compound & case & functional & remark & result \\
\hline
H/Si(100)-(2×1) at one H per dimer atom & reaction Si-H* + GeH4 → Si-GeH3* + H2, in-plane cell area 1.18 nm² & rev-vdW-DF2//r²SCAN+rVV10 & r2SCAN+rVV10 missed its lab check on barriers; a lower path may exist & reaction barrier from the adsorbed state 2.14 eV; transition-state energy relative to the separated reactants 1.94 eV \\
OH-terminated α-cristobalite SiO2(101) (4.9 single silanols/nm²) & etch step (*O)3SiF + FNO(g) → (*O)2SiF2 + *ONO (FNO breaking the Si-O back bond), 1.63 nm² slab cell & rev-vdW-DF2//r²SCAN+rVV10 & r2SCAN+rVV10 missed its lab check on barriers; a lower path may exist & energy barrier from the adsorbed state 0.86 eV; transition-state energy relative to the separated reactants 0.41 eV; reverse activation barrier, Ea,rev 0.02 eV; overall barrier height, max(Ej − Ei) for state j after state i 0.86 eV \\
4H-SiC(0001), with one H on each top Si atom & reaction Si-H* + Si2Cl6 → Si-Si(SiCl3)Cl2* + HCl (ligand exchange on a hydrogen-ended surface; SiCl3 = trichlorosilyl), A_cell = 0.98 nm² & HSE06-D3(BJ)//r²SCAN+rVV10 & not checked against measurements; on the hexagonally stacked one of this polytype's two terraces & reaction barrier with respect to the adsorbed initial state 3.47 eV; transition-state energy relative to the separated reactants 2.87 eV; transition-state energy relative to the adsorbed products 2.39 eV; overall Ea (max. rise from any state to a later state, incl. desorption) 3.47 eV \\
pristine Mo(110) & reaction MoO2Cl2 → MoO2Cl2* (between the inhibitors) at a full inhibitor layer of ethanol (bound by EtOH → C2H5O* + ½ H2; 5.9 per nm²), in-plane cell area 1.54 nm² & optB88-vdW//r²SCAN+rVV10 & not checked against measurements; the adsorbed precursor is ionized, so this holds only at about one per cell; the inhibitors move aside, over an unknown barrier; the top may be a constrained point on the way into the layer & reaction barrier from the adsorbed state 0.37 eV \\
amorphous HfO2 with 6.7 OH per 100 Å² of surface & reaction O-H* + HfCp(NMe2)3 → O-Hf(NMe2)3* + CpH (HfCp(NMe2)3 = (cyclopentadienyl)tris(dimethylamido)hafnium), in-plane cell area 1.19 nm² & r²SCAN+rVV10 & this method missed its lab check on barriers; a higher saddle may lie on the way; crowded by its periodic images; includes a rearrangement of the surface; one patch of a glass that a learned potential made; other bonds change too & reaction barrier from the adsorbed state 1.15 eV \\
dimerized Si0.5Ge0.5(100)-2×1 with one H adsorbed at each end of every dimer & reaction Si-H* + Hf(NEtMe)4 → Si-Hf(NEtMe)3* + HNEtMe (ligand exchange on a hydrogen-ended surface), in-plane supercell area 1.22 nm² & ωB97M-V//r²SCAN+rVV10 & not checked against measurements; a lower path may exist; one random arrangement of the alloy & energy barrier measured from the adsorbed state 0.85 eV; transition-state energy relative to the separated reactants -0.16 eV; barrier for the back reaction of the adsorbed products 0.62 eV; effective energy barrier including the desorption step (largest climb from any state to any later state) 0.85 eV \\
a-Si2N2O with mixed termination (1.7 NH2 + 3.4 OH + 3.4 NH per nm²) & reaction N-H* + Ge2H6 → N-GeH3* + GeH4, in-plane cell area 1.18 nm² & optB88-vdW//r²SCAN+rVV10 & r2SCAN+rVV10 missed its lab check on barriers; a higher saddle may lie on the way; an approximate top, which may be no true saddle; its edge-sharing tetrahedra may be unusually reactive; one patch of a glass that a learned potential made; the slab has a lower form & reaction barrier from the adsorbed state 1.64 eV; transition-state energy relative to the separated reactants 1.06 eV \\
amorphous Al2O3 with 7.2 OH per nm² & reaction OH* + HCOOH → O2CH* + H2O, 1.11 nm² cell & optB88-vdW//r²SCAN+rVV10 & r2SCAN+rVV10 missed its lab check on barriers; includes a surface proton's move; one patch of a glass that a learned potential made; the slab has a lower form & reaction barrier from the adsorbed state 0.15 eV \\
otherwise chlorine-terminated Ge(001) 2x1 surface & reaction AsH3(g) → AsH2* + H* (dissociative adsorption) at the two atoms of one dimer (bare Ge and bare Ge), in-plane supercell area 2.56 nm² & RPBE//r²SCAN+rVV10 & r2SCAN+rVV10 missed its lab check on barriers & energy barrier measured from the adsorbed state 0.86 eV; transition-state energy relative to the separated reactants 0.31 eV; barrier for the reverse reaction 1.37 eV \\
Si3N4 (amorphous, 4.3 F and 4.3 NH per nm² of surface) & reaction Ru(tmm)(CO)3 → Ru(tmm)(CO)2* + CO (Ru(tmm)(CO)3 = tricarbonyl(trimethylenemethane)ruthenium), in-plane cell area 1.16 nm² & rev-vdW-DF2//r²SCAN+rVV10 & r2SCAN+rVV10 missed its lab check on barriers; its edge-sharing tetrahedra may be unusually reactive; one patch of a glass that a learned potential made; the slab has a lower form & reaction barrier from the adsorbed state 1.90 eV; transition-state energy relative to the separated reactants 1.31 eV \\
bare WC(0001), ending in W & reaction aniline → NHPh* + H* (by N-H scission), in-plane cell area 0.88 nm² & RPBE//r²SCAN+rVV10 & r2SCAN+rVV10 missed its lab check on barriers & reaction barrier from the adsorbed state 0.92 eV; transition-state energy relative to the separated reactants -0.21 eV \\
bare Cu(111) & reaction HfCp(NMe2)3 → C11H22HfN3* + H* (by C-H scission; HfCp(NMe2)3 = (cyclopentadienyl)tris(dimethylamido)hafnium) at a full inhibitor layer of CF3COOH (bound by CF3COOH → C2O2F3* + ½ H2; 6.1 per nm²), less one molecule per cell,, 1.48 nm² cell & rev-vdW-DF2//r²SCAN+rVV10 & not checked against measurements; an unconfirmed saddle; the adsorbed precursor is ionized, so this holds only at about one per cell; the inhibitors move aside, over an unknown barrier & reaction barrier from the adsorbed state 1.15 eV \\
bare C54-TiSi2(001) & reaction HfCp(NMe2)3 → Hf(NMe2)3* + C5H5* (HfCp(NMe2)3 = (cyclopentadienyl)tris(dimethylamido)hafnium), 1.57 nm² cell & rev-vdW-DF2//r²SCAN+rVV10 & r2SCAN+rVV10 missed its lab check on barriers; a higher saddle may lie on the way; the adsorbed molecule has a nearly broken bond; the slab has a lower form & reaction barrier from the adsorbed state 0.47 eV \\
pristine W(110) surface & reaction Mo(CO)6 → Mo(CO)5* + CO* (dissociative adsorption), in-plane supercell area 1.13 nm² & RPBE//r²SCAN+rVV10 & r2SCAN+rVV10 missed its lab check on barriers; a barrierless path may exist; a lower path may exist & energy barrier measured from the adsorbed state -0.05 eV; transition-state energy relative to the separated reactants -1.84 eV; barrier for the reverse reaction 0.72 eV; overall kinetic barrier (largest cumulative energy climb between any state and a later one) 0.00 eV \\
clean (100) surface of TiN & reaction [C4H9N]H* + Ru(EtCp)2 → [C4H9N]Ru(EtCp)* + EtCpH (Ru(EtCp)2 = bis(ethylcyclopentadienyl)ruthenium) at a full inhibitor layer of butylamine (bound by BuNH2 → C4H10N* + ½ H2; 5.6 per nm²), in-plane cell area 1.78 nm² & rev-vdW-DF2//r²SCAN+rVV10 & not checked against measurements; a structure isn't fully relaxed; from a constrained structure, not a true saddle; its electronic state is in doubt & reaction barrier from the adsorbed state 7.58 eV \\
otherwise clean GaN(10-10), strained by −3.0% in its plane & reaction CH3* + H* → CH4(g) (recombinative desorption) at two bonded surface atoms (Ga-CH3 and N-H), 1.24 nm² cell & RPBE//r²SCAN+rVV10 & r2SCAN+rVV10 missed its lab check on barriers & activation energy barrier (Ea) 2.43 eV; barrier for the back reaction of the adsorbed products 1.15 eV \\